DFT results

PBEsol gives substitutional P on the S site (next to 3 Sb) in a sheet of Bi$_{2}$Sb$_{2}$S$_{3}$Te$_{3}$ (1 in 6) (remark: doubtful: the moment doesn't fit the electron count, so bands are partly filled on this k-mesh) a net spin moment of the cell of 0.777 μB and a largest spin moment on one atom of 0.068 μB.